Relaxed structures from a DFT study of Ta on Si's site at the Si core of the Frank partial of vacancy type in SiC (P63mc)

They can include metastable forms and reference structures, such as a clean host or a free molecule. Learned potentials proposed many of the starting structures, and made any amorphous part.

The defect in the dipole's cell (C360Si359Ta, net moment 1 μB), relaxed in r2SCAN:
720
Lattice="15.9459 -19.0004 0.0069 16.0182 19.0004 0.1043 0 0 12.3107" pbc="T T T"
C 14.187 -6.488 0.048
C 19.435 -6.552 0.05
Si 15.969 -5.929 0.063
C 16.024 -4.06 0.098
C 21.242 -4.006 0.086
C 10.706 -3.706 0.065
Si 17.786 -3.436 0.101
Si 12.545 -3.335 0.099
C 17.868 -1.566 0.136
Si 16.129 -0.934 0.149
Si 21.349 -0.909 0.133
C 8.988 2.869 0.118
C 19.491 3.419 0.14
Si 21.253 3.979 0.13
Si 16.034 4.056 0.143
C 10.688 5.612 0.116
Si 7.117 5.749 0.067
C 21.278 5.845 0.101
C 16.012 5.93 0.117
Si 12.462 6.374 0.116
Si 17.775 6.568 0.109
C 7.125 7.667 0.065
C 12.473 8.254 0.096
C 17.772 8.462 0.088
Si 10.668 8.678 0.084
Si 15.998 9.077 0.088
C 10.678 10.562 0.065
C 12.688 -1.509 0.18
Si 10.978 -0.868 0.231
C 16.118 0.93 0.177
C 21.258 0.913 0.241
Si 19.532 1.547 0.187
Si 14.386 1.551 0.197
C 14.293 3.411 0.156
Si 10.733 3.749 0.152
C 11.04 0.921 0.289
Si 9.221 1.026 0.396
Si 6.356 0.23 1.223
C 4.495 -0.356 1.347
C 7.998 -3.317 1.406
C 2.632 -2.901 1.448
Si 4.46 -2.306 1.42
Si 0.794 0.324 1.433
C 25.279 0.456 1.428
C 16.786 -16.753 1.475
C 18.618 -14.201 1.521
C 13.235 -14.038 1.507
Si 15.031 -13.49 1.517
Si 20.403 -13.521 1.548
C 15.041 -11.571 1.544
C 9.732 -11.1 1.521
Si 13.283 -10.824 1.538
C 7.945 -8.388 1.503
Si 11.509 -8.147 1.539
C 6.166 -5.675 1.477
Si 7.97 -5.224 1.463
Si 27.193 0.528 1.52
C 6.35 2.288 1.48
Si 2.665 2.877 1.472
C 20.397 -11.59 1.574
Si 18.601 -11 1.562
C 18.589 -9.098 1.58
C 13.262 -8.93 1.555
C 23.91 -8.676 1.601
Si 16.817 -8.458 1.576
Si 22.051 -8.339 1.594
C 16.828 -6.57 1.601
C 21.914 -6.497 1.609
C 11.514 -6.264 1.556
Si 18.587 -5.939 1.61
Ta 23.847 -5.851 1.601
Si 13.332 -5.831 1.589
C 18.639 -4.068 1.635
C 13.393 -3.982 1.634
C 23.857 -3.867 1.602
Si 15.176 -3.417 1.643
Si 20.385 -3.404 1.635
Si 9.815 -3.009 1.607
Si 25.527 -2.944 1.597
C 29.119 -2.929 1.578
Si 24.219 -1.084 1.562
C 30.903 -0.305 1.552
C 27.372 2.518 1.576
Si 29.189 3.024 1.585
Si 8.037 3.309 1.631
Si 23.881 3.79 1.586
C 8.028 5.224 1.617
C 23.935 5.642 1.597
Si 25.755 5.999 1.609
Si 9.772 6.103 1.644
Si 20.42 6.502 1.638
C 9.788 8 1.627
Si 7.975 8.392 1.605
C 15.127 8.423 1.632
C 20.42 8.387 1.62
Si 23.995 8.72 1.612
Si 13.337 8.942 1.63
Si 18.661 9.074 1.623
C 13.326 10.844 1.609
C 18.646 10.975 1.606
Si 11.523 11.303 1.603
Si 22.204 11.413 1.603
Si 16.866 11.633 1.605
C 11.507 13.222 1.593
C 16.849 13.556 1.587
Si 13.239 14.098 1.587
Si 18.645 14.174 1.579
Si 14.983 16.759 1.564
C 15.273 -1.553 1.687
C 20.485 -1.55 1.667
Si 13.547 -0.914 1.716
Si 18.726 -0.935 1.677
C 13.563 0.928 1.747
C 18.685 0.926 1.72
Si 16.953 1.561 1.713
C 11.678 3.325 1.701
C 16.894 3.438 1.684
C 22.095 3.351 1.671
Si 13.411 3.99 1.69
Si 18.644 4.051 1.676
C 13.374 5.842 1.659
C 18.643 5.929 1.65
Si 15.13 6.536 1.653
C 9.948 -1.177 1.799
Si 11.826 1.509 1.802
Si 22.178 1.496 1.809
C 8.762 -0.067 2.044
C 7.282 -0.558 2.611
Si 7.181 -2.51 2.901
Si 3.569 0.305 2.921
Si 24.472 1.266 2.927
C 14.046 -16.692 3.015
Si 15.875 -16.099 3.02
Si 8.846 -7.851 3.042
C 8.831 -5.949 3.019
Si 5.316 -4.948 3.009
C 5.347 -3.003 2.969
C 1.724 -0.324 2.961
C 3.589 2.238 3.002
Si 5.405 2.908 3.027
C 15.915 -14.173 3.051
Si 17.711 -13.559 3.064
Si 12.382 -13.299 3.05
C 17.715 -11.638 3.094
C 12.384 -11.384 3.073
Si 15.938 -10.971 3.089
Si 21.253 -10.896 3.127
Si 10.636 -10.571 3.063
C 15.929 -9.075 3.109
C 21.234 -9.01 3.141
C 10.598 -8.678 3.072
Si 14.171 -8.366 3.101
Si 19.451 -8.44 3.132
C 14.187 -6.488 3.126
Si 15.969 -5.93 3.145
Si 10.657 -5.571 3.095
C 10.706 -3.706 3.143
C 26.502 -3.325 3.139
Si 28.177 -2.315 3.117
C 23.153 -1.431 3.124
C 28.077 -0.271 3.074
Si 29.968 0.356 3.092
C 24.705 3.093 3.108
Si 26.544 3.32 3.123
C 5.384 4.875 3.08
C 26.604 5.246 3.145
Si 7.117 5.749 3.142
Si 23.078 6.323 3.145
C 7.125 7.667 3.141
C 23.078 8.201 3.149
C 10.678 10.563 3.146
C 21.306 10.845 3.144
C 15.98 10.981 3.147
Si 14.185 11.555 3.146
Si 19.543 11.585 3.142
C 14.159 13.497 3.13
C 19.532 13.506 3.121
Si 15.941 14.19 3.123
C 15.911 16.118 3.104
Si 17.734 16.752 3.09
Si 24.823 -8.06 3.187
C 19.435 -6.552 3.164
Si 21.17 -5.866 3.182
Si 26.582 -5.237 3.163
C 16.024 -4.06 3.177
C 21.242 -4.006 3.17
Si 17.786 -3.436 3.181
Si 12.545 -3.335 3.177
Si 22.978 -3.318 3.163
C 17.868 -1.566 3.213
Si 16.129 -0.934 3.227
Si 21.349 -0.909 3.21
C 8.988 2.868 3.195
C 14.293 3.411 3.233
C 19.492 3.418 3.217
Si 10.733 3.749 3.227
Si 21.253 3.978 3.207
Si 16.034 4.056 3.221
C 10.688 5.612 3.189
C 21.278 5.845 3.178
C 16.012 5.93 3.195
Si 12.462 6.374 3.193
Si 17.775 6.568 3.186
C 12.473 8.254 3.172
C 17.772 8.462 3.166
Si 10.668 8.678 3.166
Si 21.325 8.952 3.155
Si 15.998 9.077 3.167
C 24.9 -6.175 3.273
C 12.688 -1.509 3.257
Si 10.978 -0.868 3.308
C 16.118 0.93 3.254
C 21.259 0.913 3.319
Si 19.533 1.546 3.265
Si 14.386 1.551 3.275
C 11.04 0.921 3.366
Si 9.221 1.026 3.473
Si 6.356 0.23 4.301
C 4.495 -0.356 4.425
Si 7.97 -5.224 4.54
C 7.998 -3.317 4.484
C 2.633 -2.901 4.526
Si 4.46 -2.306 4.498
Si 0.794 0.324 4.511
C 25.279 0.458 4.505
Si 2.665 2.876 4.55
C 16.786 -16.753 4.552
C 18.618 -14.202 4.599
C 13.235 -14.038 4.585
Si 15.03 -13.49 4.594
Si 20.404 -13.522 4.628
C 15.04 -11.571 4.622
C 9.732 -11.1 4.599
Si 18.6 -11.001 4.642
Si 13.283 -10.824 4.616
C 13.262 -8.93 4.633
C 7.945 -8.388 4.58
Si 11.509 -8.147 4.617
C 11.514 -6.264 4.634
C 6.166 -5.675 4.555
Si 24.223 -1.084 4.642
C 30.903 -0.305 4.63
Si 27.192 0.528 4.598
C 6.35 2.287 4.557
Si 14.982 16.759 4.643
C 20.397 -11.593 4.655
C 18.587 -9.101 4.663
C 23.921 -8.749 4.69
Si 16.817 -8.459 4.657
Si 22.11 -8.311 4.677
C 16.823 -6.57 4.685
C 22.114 -6.442 4.685
Si 18.58 -5.935 4.701
Si 13.331 -5.831 4.668
Si 23.863 -5.703 4.736
C 18.636 -4.065 4.716
C 13.393 -3.982 4.712
C 23.842 -3.891 4.689
Si 15.176 -3.416 4.721
Si 20.384 -3.4 4.719
Si 9.815 -3.009 4.685
Si 25.495 -2.961 4.682
C 29.12 -2.93 4.658
C 20.485 -1.546 4.745
C 27.372 2.519 4.654
Si 29.188 3.024 4.663
Si 8.037 3.309 4.708
C 22.095 3.353 4.749
Si 23.881 3.79 4.664
C 8.029 5.224 4.694
C 23.935 5.642 4.675
C 13.373 5.843 4.736
C 18.643 5.93 4.728
Si 25.755 5.999 4.687
Si 9.778 6.098 4.723
Si 15.13 6.535 4.73
Si 20.42 6.502 4.715
C 9.798 7.985 4.705
Si 7.982 8.369 4.688
C 15.127 8.423 4.709
C 20.42 8.387 4.698
Si 23.995 8.72 4.689
Si 13.336 8.941 4.708
Si 18.661 9.074 4.701
C 13.328 10.842 4.688
C 18.646 10.975 4.684
Si 11.526 11.306 4.688
Si 22.204 11.413 4.68
Si 16.866 11.633 4.683
C 11.531 13.223 4.688
C 16.849 13.556 4.665
Si 13.244 14.097 4.674
Si 18.646 14.173 4.656
C 15.273 -1.553 4.765
Si 13.547 -0.913 4.794
Si 18.726 -0.934 4.755
C 13.563 0.929 4.825
C 18.684 0.927 4.798
Si 16.953 1.562 4.79
C 11.677 3.325 4.778
C 16.894 3.439 4.762
Si 13.411 3.99 4.768
Si 18.644 4.052 4.753
C 9.948 -1.177 4.876
Si 11.825 1.509 4.879
Si 22.179 1.497 4.889
C 8.762 -0.067 5.121
C 7.282 -0.559 5.688
C 5.348 -3.003 6.047
Si 7.181 -2.51 5.978
C 1.724 -0.324 6.038
Si 3.568 0.305 5.998
Si 24.471 1.267 6.004
C 14.045 -16.693 6.093
Si 15.874 -16.1 6.097
C 15.914 -14.174 6.129
Si 17.711 -13.559 6.142
Si 12.382 -13.299 6.128
Si 10.636 -10.571 6.141
C 10.598 -8.678 6.15
Si 8.845 -7.851 6.119
C 8.83 -5.949 6.097
Si 5.316 -4.948 6.086
C 3.589 2.237 6.08
Si 5.405 2.906 6.105
C 17.714 -11.64 6.173
C 12.384 -11.384 6.15
Si 15.937 -10.972 6.167
Si 21.26 -10.889 6.2
C 15.928 -9.076 6.188
C 21.247 -8.999 6.208
Si 14.17 -8.367 6.179
Si 19.464 -8.437 6.204
Si 24.803 -8.039 6.231
C 14.185 -6.488 6.206
C 19.472 -6.549 6.225
C 24.806 -6.169 6.243
Si 15.967 -5.929 6.224
Si 21.224 -5.864 6.233
Si 10.656 -5.571 6.172
Si 26.534 -5.254 6.223
C 21.247 -4.002 6.245
C 10.706 -3.706 6.22
Si 22.983 -3.304 6.226
C 26.495 -3.331 6.214
Si 28.167 -2.322 6.193
C 23.15 -1.418 6.202
C 28.075 -0.272 6.151
Si 29.966 0.355 6.169
C 24.705 3.094 6.186
Si 26.544 3.32 6.201
C 5.384 4.871 6.158
C 26.604 5.246 6.223
Si 7.116 5.744 6.222
Si 23.078 6.323 6.222
C 7.125 7.654 6.221
C 23.079 8.201 6.227
C 17.772 8.462 6.243
Si 10.664 8.683 6.242
Si 21.325 8.952 6.233
Si 15.998 9.077 6.244
C 10.667 10.568 6.222
C 21.307 10.845 6.221
C 15.981 10.981 6.226
Si 14.186 11.555 6.224
Si 19.544 11.585 6.219
C 14.165 13.496 6.21
C 19.533 13.506 6.199
Si 15.943 14.19 6.203
C 15.912 16.118 6.182
Si 17.734 16.752 6.168
C 16.023 -4.059 6.255
Si 17.785 -3.434 6.26
Si 12.544 -3.334 6.254
C 17.867 -1.564 6.292
C 12.688 -1.509 6.335
Si 16.128 -0.933 6.305
Si 21.35 -0.904 6.288
C 16.118 0.931 6.332
Si 19.532 1.549 6.342
C 8.988 2.868 6.273
C 14.292 3.412 6.311
C 19.491 3.42 6.295
Si 10.733 3.747 6.306
Si 21.253 3.979 6.285
Si 16.033 4.056 6.298
C 10.689 5.607 6.269
C 21.278 5.845 6.256
C 16.012 5.93 6.272
Si 12.461 6.376 6.271
Si 17.775 6.568 6.264
C 12.471 8.256 6.25
Si 10.978 -0.867 6.386
C 11.04 0.922 6.444
C 21.257 0.917 6.397
Si 14.385 1.551 6.353
Si 9.221 1.026 6.551
Si 6.356 0.23 7.378
C 4.495 -0.357 7.503
C 16.786 -16.753 7.63
C 6.166 -5.675 7.633
Si 7.97 -5.224 7.618
C 7.998 -3.316 7.562
C 2.634 -2.901 7.604
Si 4.46 -2.306 7.575
Si 0.793 0.323 7.588
C 25.278 0.461 7.582
C 6.35 2.286 7.635
Si 2.665 2.876 7.627
C 18.618 -14.202 7.677
C 13.235 -14.039 7.662
Si 15.03 -13.491 7.672
Si 20.404 -13.521 7.703
C 15.04 -11.572 7.699
C 20.398 -11.59 7.729
C 9.732 -11.1 7.677
Si 18.602 -10.999 7.717
Si 13.282 -10.824 7.693
C 18.592 -9.099 7.735
C 13.26 -8.931 7.71
Si 16.821 -8.458 7.731
C 7.945 -8.388 7.658
Si 11.508 -8.148 7.695
C 11.512 -6.264 7.711
Si 13.329 -5.831 7.745
C 29.117 -2.932 7.733
Si 24.223 -1.082 7.717
C 30.902 -0.306 7.708
Si 27.191 0.528 7.675
C 27.372 2.519 7.732
Si 29.188 3.024 7.74
Si 23.881 3.791 7.742
C 11.508 13.219 7.748
C 16.853 13.555 7.742
Si 13.232 14.094 7.742
Si 18.648 14.173 7.734
Si 14.98 16.758 7.719
C 23.922 -8.749 7.757
Si 22.114 -8.307 7.75
C 16.835 -6.568 7.756
C 22.114 -6.439 7.764
Si 18.599 -5.936 7.765
Si 23.86 -5.701 7.758
C 18.639 -4.065 7.791
C 13.392 -3.981 7.789
C 23.839 -3.886 7.758
Si 15.175 -3.415 7.798
Si 20.388 -3.401 7.79
Si 9.815 -3.009 7.763
Si 25.492 -2.961 7.753
C 15.272 -1.552 7.843
C 20.485 -1.546 7.822
Si 18.727 -0.933 7.833
Si 8.037 3.308 7.786
C 16.894 3.439 7.84
C 22.095 3.354 7.827
Si 13.41 3.991 7.846
Si 18.644 4.053 7.831
C 8.03 5.22 7.772
C 23.935 5.642 7.753
C 13.373 5.843 7.814
C 18.642 5.93 7.806
Si 25.755 5.999 7.764
Si 9.778 6.098 7.8
Si 15.129 6.536 7.808
Si 20.42 6.502 7.793
C 9.798 7.984 7.783
Si 7.982 8.372 7.761
C 15.126 8.423 7.787
C 20.421 8.387 7.775
Si 23.995 8.72 7.767
Si 13.335 8.943 7.785
Si 18.661 9.074 7.778
C 13.325 10.843 7.764
C 18.647 10.974 7.762
Si 11.52 11.305 7.759
Si 22.204 11.413 7.758
Si 16.867 11.633 7.76
Si 13.546 -0.913 7.872
C 13.563 0.929 7.902
C 18.683 0.928 7.875
Si 16.953 1.562 7.868
C 11.678 3.324 7.856
C 9.948 -1.177 7.954
Si 11.825 1.509 7.957
Si 22.177 1.499 7.967
C 8.762 -0.067 8.199
C 7.282 -0.558 8.766
C 5.348 -3.003 9.125
Si 7.181 -2.51 9.056
C 1.724 -0.324 9.116
Si 3.568 0.305 9.076
Si 24.469 1.267 9.081
C 14.045 -16.693 9.17
Si 15.874 -16.1 9.175
C 15.914 -14.174 9.206
Si 17.711 -13.559 9.219
Si 12.382 -13.299 9.206
C 17.714 -11.639 9.248
C 12.384 -11.384 9.228
Si 15.937 -10.972 9.243
Si 10.636 -10.571 9.219
C 10.598 -8.678 9.228
Si 8.845 -7.851 9.197
C 8.83 -5.949 9.175
Si 10.656 -5.571 9.25
Si 5.316 -4.948 9.164
C 28.074 -0.271 9.228
Si 29.966 0.355 9.246
C 3.589 2.237 9.157
Si 5.405 2.906 9.182
C 5.384 4.871 9.235
Si 17.734 16.752 9.245
Si 21.26 -10.889 9.275
C 15.928 -9.076 9.262
C 21.247 -8.999 9.283
Si 14.17 -8.367 9.255
Si 19.464 -8.437 9.279
Si 24.803 -8.039 9.286
C 14.185 -6.488 9.279
C 19.472 -6.549 9.3
C 24.807 -6.169 9.271
Si 15.967 -5.928 9.294
Si 21.224 -5.864 9.3
Si 26.534 -5.254 9.287
C 16.023 -4.059 9.33
C 21.248 -4.001 9.322
C 10.706 -3.706 9.298
Si 17.785 -3.434 9.333
Si 12.544 -3.334 9.332
Si 22.983 -3.304 9.29
C 26.495 -3.331 9.288
Si 28.167 -2.322 9.267
C 23.15 -1.418 9.28
C 24.704 3.094 9.264
Si 26.544 3.32 9.278
C 26.604 5.246 9.3
C 10.689 5.608 9.347
Si 7.116 5.745 9.298
C 21.278 5.845 9.334
Si 23.078 6.323 9.3
Si 12.461 6.376 9.348
Si 17.775 6.568 9.342
C 7.125 7.654 9.296
C 23.079 8.201 9.305
C 12.471 8.256 9.328
C 17.772 8.462 9.321
Si 10.664 8.683 9.318
Si 21.325 8.952 9.311
Si 15.998 9.077 9.321
C 10.667 10.568 9.299
C 21.307 10.845 9.299
C 15.982 10.981 9.302
Si 14.186 11.555 9.298
Si 19.544 11.585 9.297
C 14.165 13.496 9.278
C 19.533 13.506 9.277
Si 15.943 14.19 9.276
C 15.912 16.118 9.258
C 17.867 -1.564 9.368
C 12.688 -1.509 9.413
Si 16.128 -0.933 9.382
Si 21.35 -0.904 9.364
C 16.118 0.931 9.41
Si 19.531 1.548 9.42
Si 14.385 1.551 9.43
C 8.988 2.868 9.352
C 14.292 3.411 9.389
C 19.491 3.42 9.373
Si 10.733 3.747 9.384
Si 21.253 3.979 9.363
Si 16.033 4.056 9.376
C 16.012 5.93 9.35
Si 10.978 -0.867 9.464
C 11.04 0.922 9.522
C 21.255 0.917 9.474
Si 9.221 1.026 9.629
Si 6.356 0.23 10.456
C 7.998 -3.316 10.64
C 4.495 -0.356 10.58
C 16.786 -16.753 10.708
C 13.235 -14.038 10.74
Si 15.03 -13.49 10.749
C 7.945 -8.388 10.736
C 6.166 -5.675 10.711
Si 7.97 -5.224 10.696
C 2.633 -2.901 10.681
Si 4.46 -2.306 10.653
Si 0.794 0.324 10.666
C 25.279 0.459 10.661
C 6.35 2.287 10.713
Si 2.665 2.876 10.705
C 18.618 -14.201 10.754
Si 20.404 -13.522 10.779
C 15.041 -11.571 10.777
C 20.397 -11.593 10.803
C 9.731 -11.1 10.754
Si 18.6 -11.001 10.792
Si 13.283 -10.824 10.771
C 18.587 -9.101 10.808
C 13.262 -8.93 10.788
C 23.921 -8.75 10.824
Si 16.817 -8.459 10.806
Si 22.11 -8.311 10.823
Si 11.509 -8.147 10.772
C 16.824 -6.569 10.827
C 22.115 -6.442 10.842
C 11.514 -6.264 10.789
Si 18.58 -5.935 10.829
Si 13.331 -5.831 10.822
Si 23.864 -5.702 10.78
C 23.843 -3.891 10.826
Si 9.815 -3.009 10.84
Si 25.495 -2.961 10.824
C 29.12 -2.93 10.808
Si 24.223 -1.083 10.793
C 30.903 -0.305 10.785
Si 27.192 0.528 10.752
C 27.372 2.519 10.809
Si 29.189 3.024 10.818
Si 23.881 3.79 10.819
C 23.935 5.642 10.831
Si 25.755 5.999 10.842
Si 7.982 8.369 10.833
Si 23.995 8.72 10.845
C 13.329 10.842 10.841
C 18.646 10.975 10.839
Si 11.527 11.306 10.83
Si 22.204 11.413 10.836
Si 16.866 11.633 10.838
C 11.531 13.223 10.809
C 16.849 13.556 10.819
Si 13.244 14.097 10.81
Si 18.646 14.173 10.812
Si 14.982 16.759 10.795
C 18.636 -4.065 10.865
C 13.393 -3.982 10.867
Si 15.176 -3.416 10.875
Si 20.385 -3.4 10.862
C 15.273 -1.553 10.92
C 20.485 -1.546 10.899
Si 13.547 -0.913 10.949
Si 18.726 -0.934 10.91
Si 16.953 1.562 10.946
Si 8.037 3.309 10.865
C 11.677 3.325 10.935
C 16.894 3.439 10.917
C 22.095 3.352 10.904
Si 13.411 3.99 10.923
Si 18.644 4.052 10.909
C 8.029 5.224 10.851
C 13.373 5.843 10.892
C 18.643 5.93 10.883
Si 9.778 6.098 10.877
Si 15.13 6.535 10.886
Si 20.42 6.502 10.871
C 9.798 7.985 10.86
C 15.127 8.423 10.865
C 20.42 8.387 10.853
Si 13.336 8.941 10.862
Si 18.661 9.074 10.856
C 9.948 -1.177 11.032
C 13.563 0.929 10.98
C 18.683 0.927 10.953
Si 11.825 1.509 11.035
Si 22.177 1.497 11.042
C 8.762 -0.067 11.277
C 7.282 -0.558 11.844
Si 7.181 -2.51 12.134
C 14.046 -16.692 12.248
C 24.902 -6.176 12.24
Si 5.316 -4.948 12.242
C 5.347 -3.003 12.202
C 1.724 -0.324 12.194
Si 3.569 0.305 12.153
Si 24.47 1.266 12.16
C 3.589 2.238 12.235
Si 15.875 -16.099 12.253
C 15.915 -14.173 12.284
Si 17.711 -13.558 12.297
Si 12.382 -13.299 12.283
C 17.715 -11.638 12.326
C 12.384 -11.384 12.306
Si 15.938 -10.971 12.321
Si 21.253 -10.895 12.349
Si 10.636 -10.571 12.296
C 15.929 -9.075 12.34
C 21.234 -9.009 12.35
C 10.598 -8.678 12.305
Si 14.171 -8.366 12.333
Si 24.823 -8.06 12.329
Si 8.846 -7.851 12.275
C 8.831 -5.949 12.253
Si 10.657 -5.571 12.328
Si 26.583 -5.238 12.346
Si 28.177 -2.315 12.343
C 28.077 -0.271 12.306
Si 29.968 0.357 12.324
Si 5.405 2.908 12.26
C 24.705 3.093 12.342
C 5.384 4.875 12.313
C 15.911 16.118 12.336
Si 17.734 16.752 12.322
Si 19.451 -8.439 12.35
Si 21.17 -5.866 12.351
Si 22.978 -3.317 12.352
C 26.502 -3.325 12.362
C 23.152 -1.43 12.359
Si 26.544 3.32 12.356
C 26.605 5.246 12.378
Si 23.078 6.323 12.378
C 23.078 8.201 12.382
Si 21.325 8.952 12.389
C 21.306 10.845 12.377
C 15.98 10.981 12.38
Si 14.185 11.555 12.376
Si 19.543 11.585 12.375
C 14.159 13.497 12.359
C 19.532 13.506 12.355
Si 15.941 14.19 12.355
